Simulation summary

According to r2SCAN, the 119Sn Mössbauer spectrum of PaOsSn (P-62m, No. 189) has an isomeric shift of Sn referred to CaSnO3 or SnO2 of 1.59 mm/s, an electric quadrupole splitting at the tin nucleus of 0.59 mm/s, an electric field gradient V_zz at Sn of -7.08 ×10²¹ V/m² and a Sn-site field-gradient asymmetry parameter of 0.27.
According to r2SCAN, K3Pr(PO4)2 (P21/m, No. 11) has a C44 of 9.0 GPa, a C55 of 31.1 GPa, a C66 of 24.1 GPa, a C15 of 2.9 GPa, a C25 of 4.4 GPa and a C35 of 1.9 GPa.
According to r2SCAN, Mg2Ir3Sn (Cmmm, No. 65) has a reflectance (λ = 450 nm) of 48 %, a reflectance (λ = 550 nm) of 51 %, a reflectance (λ = 633 nm) of 52 % and a reflectance (λ = 650 nm) of 52 %.
According to r2SCAN+rVV10, LiAg2NpCl8 (P2/m) has a shortest Ag–Cl bond length of 2.50 Å, a shortest Li–Cl bond length of 2.53 Å and a shortest Np–Cl bond length of 2.58 Å.